MoP (space group P$\bar{6}$m2, No. 187), suspended (11$\bar{2}$0)-oriented film, 1.13 nm in thickness,, slab of 7 atomic layers, ordered F adlayer (5.6 atoms/nm²) on the top surface, 300 K, transport along [1$\bar{1}$00]
functional: PBEsol on rescaled r2SCAN geometries
remark: not checked against measurements; functionals differ widely on its moments; for the clean film: very sensitive to the Fermi level
ballistic conductance relative to the clean film along the same crystal direction: 0.942